Calculated properties

When aqueous Si–N bond cleavage in Si(NH₂)₃-NH₂ (Si3N4 cluster model) by H2O with the assistance of H₃PO₄ (extra explicit waters: 3, etchant: 1 M, mechanism: associative) is calculated with PBE0-D3(BJ)/SMD//B3LYP-D4 (remark: this method missed its lab check; in ωB97M-V/SMD it lies below a neighboring minimum, so is no barrier from that side), the ΔG(TS2, 2 H transfers) vs. separated reactants at 25 °C is -29.1 kJ/mol.

We ran transition-state theory on RPBE//r²SCAN+rVV10 on the reaction CH3* + H* → CH4(g) (recombinative desorption) at two neighbouring top atoms (Ge-CH3 and Sn-H) on otherwise H-covered Ge(111) (1.25 nm² cell) (remark: r2SCAN+rVV10 missed its lab check on barriers) and found that its log10(k/s⁻¹) at 300 °C is -4.3, its log10(k/s⁻¹) at 400 °C is -1.7 and its log10(k/s⁻¹) at 500 °C is 0.2.

We ran r²SCAN with HSE06 band edges on Re on W's site in WO3 (P21/c) (with the pure elements as reservoirs) (remark: not checked against measurements) and found that its defect formation energy at mid-gap is 1.70 eV and its q minimizing the formation energy E_f(q) at E_F = E_g/2 above the VBM is 1 e.

We ran transition-state theory with Eckart tunneling on ωB97M-V//ωB97X-D3(BJ) on the gas-phase ligand-exchange reaction ZnCl₂ + SiH(CH₃)₃ → ZnHCl + SiCl(CH₃)₃ (remark: not checked against measurements) and found that its log10 of the fraction of collisions leading to reaction at 100 °C (high-pressure limit) is -14.9, its log10 of the fraction of collisions leading to reaction at 200 °C (high-pressure limit) is -12.7, its log10 of the fraction of collisions leading to reaction at 300 °C (high-pressure limit) is -11.2 and its log10 of the fraction of collisions leading to reaction at 400 °C (high-pressure limit) is -10.1.

When a titanium–boron defect pair (Ti_Hf–B_Si) in zircon-type hafnium(IV) silicate (energetically preferred configuration in each charge state) is calculated with HSE06 (remark: the pair may not be bound; the supercell may bias an open shell's anisotropy; not checked against measurements), the lowest principal value of the elastic dipole tensor for q = -2, E_F = E_VBM (positive = expansive) is -12.1 eV, the intermediate principal component of the defect elastic dipole in charge state -2, Fermi energy at the valence-band maximum, positive for a defect that expands the host is -7.9 eV and the highest elastic dipole principal value for the defect with charge -2, Fermi level at the top of the valence band (expansion positive) is -6.6 eV.

We ran r2SCAN on aluminum-site lead in Al₈SbAs₇ (F4̄3m, cubic) (ordered-alloy host, Wyckoff position 16e, coordinated by 4 As atoms (mean bond length 2.48 Å)) and found that its net atomic charge of Pb from Bader analysis, defect charge state +1 is 0.62 e, its net atomic charge of Pb from Bader analysis, defect charge state 0 is 0.61 e and its net atomic charge of Pb from Bader analysis, defect charge state -1 is 0.60 e.

When the vapor-phase abstraction reaction of Al(C₂H₅)₃ with fluorine atoms producing Al(C₂H₄)(C₂H₅)₂ and HF is calculated with collision theory for hard spheres 5 Å across (remark: not checked against measurements; no saddle was found, and the real rate may be far lower; one step's saddle wasn't found in DFT; the pair may be trapped as a complex), the log10 rate constant (upper bound, cm3 molecule-1 s-1, 100 °C, high-P limit) is -9.3, the log10 rate constant (upper bound, cm3 molecule-1 s-1, 200 °C, high-P limit) is -9.2, the log10 rate constant (upper bound, cm3 molecule-1 s-1, 300 °C, high-P limit) is -9.2 and the log10 rate constant (upper bound, cm3 molecule-1 s-1, 400 °C, high-P limit) is -9.1.

When the reaction CH3O* → HCHO* + H* on Si-terminated Mo5Si3(110) is calculated with r²SCAN+rVV10//rev-vdW-DF2 (remark: the same calculation in rev-vdW-DF2 missed its lab check), the forward activation barrier from the adsorbed reactant is 1.54 eV.

We ran HSE06 on interstitial O near the interface of amorphous HfO2 on amorphous In2O3 (3.1 Å into the amorphous HfO2 from interface 1, bonded to 3 Hf at charge 0, bonded to 3 Hf at charge -2) (remark: one site in one model; includes a wider rearrangement of the stack; the defect moves or rebonds away from this site; not converged with the cell's size; its depth differs with its charge; this method missed its lab check) and found that its 0/-2 CTL referenced to the VBM of amorphous In₂O₃ is 1.50 eV, its E_CBM(a-In₂O₃) − ε(0/-2) is 0.54 eV, its 0/-2 CTL referenced to the VBM of amorphous HfO₂ is 1.76 eV and its E_CBM(a-HfO₂) − ε(0/-2) is 3.79 eV.

We ran PBEsol on HSE06 geometries on a beryllium–phosphorus defect pair (Beᵢ–P_N) in gallium mononitride (GaN) (charge +1, spin 1/2, about Cs symmetry, nucleus: Be with 2 N at 1.73 Å, 1 P at 2.09 Å and 5 Ga at 2.23 to 2.42 Å, part of the defect and with the most spin) (remark: this charge is never the stable one) and found that its ⁹Be isotropic hyperfine interaction constant a is -49.4 MHz, its dipolar hyperfine coupling constant T of ⁹Be (A∥ = a_iso + 2T) is -2.99 MHz, its ⁹Be quadrupole coupling constant is 0.46 MHz and its net spin within the atom's Voronoi cell is 0.232 electrons.

When a gain peak (mostly the S-H stretch of weakly hydrogen-bonded SH2 bonded to Zn; the lower in wavenumber of 2 such) in the infrared difference spectrum (after less before, reacting groups only, field normal to the surface, 20 cm-1 line width) of the step S-H* + MoO2Cl2 → S-MoO2Cl* + HCl on one-third dissociated H₂S monolayer on zinc-blende ZnS(110) (one molecule per surface Zn, fragments SH and H) (supercell cross-section 1.2 nm²) is calculated with r²SCAN+rVV10 (remark: the product may have lower forms), the harmonic normal-mode frequency is 2403 cm^-1.

We ran optB88-vdW//rev-vdW-DF2 on the reaction CH3CH2I* → C2H5* + I* on Ru(0001) precovered with 1.3 hfac per nm² (1.59 nm² cell, hfac: hexafluoroacetylacetonate) (remark: the same calculation in rev-vdW-DF2 missed its lab check on clean surfaces' barriers; further bonds break past the saddle) and found that its forward activation barrier from the adsorbed reactant is 0.22 eV and its activation barrier for the back reaction starting from separately adsorbed products is 1.60 eV.